Calculated properties

r²SCAN gives Y in bcc Mo at the Σ = 3 symmetric tilt boundary, GB plane (112), rotation axis [1-10] (solute coverage of one atom per 0.73 nm²) (remark: only its sign was checked against measurements) a Rice-Wang change in work of separation per solute atom, solute at its most stable site on either fracture surface (negative if embrittling) of -2.80 eV and a change in ideal work of separation per area, solute in its most stable free-surface site on either side of -0.61 J/m^2.
PBEsol on HSE06 geometries gives a Ga–Sb defect pair (Ga_Sn–Sb_Sn) in rutile SnO2 (charge +1, spin 1/2, about Cs symmetry, nucleus: Sb with 6 O at 1.97 to 2.01 Å, part of the defect, 4.88 Å from the atom with the most spin) a ¹²¹Sb nuclear quadrupole coupling constant of 62.5 MHz and a spin-up minus spin-down electron count in the atom's Voronoi cell of 0.000 electrons.
r²SCAN+rVV10 predicts that the band of the Si-H stretch of SiH2 bonded to Ge and Si (2 modes per cell) at the reacting site after the step Si2H6(g) → Si2H5* + H* (at two bonded surface atoms (bare Si and bare Ge)) on otherwise H-covered Si(110) (1.3 nm² cell) (remark: the product may have lower forms) has an intensity-weighted average harmonic wavenumber of 2174 1/cm, an anharmonic wavenumber estimated from a Morse potential of 2096 1/cm and a harmonic frequency with H replaced by D of 1563 1/cm.
PBEsol gives a single F adatom on Ir(100) (remark: not checked against measurements) an adsorption energy referenced to the isolated gas-phase atom (negative if bound) of -4.066 eV.